formula, symmetry, theory, remark, ΔE_mix vs. P321 Ca₃Ga₃Si₂TaO₁₄ and P321 Ca₃Al₃Si₂TaO₁₄ [meV per atom]
Ca3Al2GaSi2TaO14, C2, r2SCAN+rVV10, doubtful: it includes the strain energy of another functional's geometry, 0.393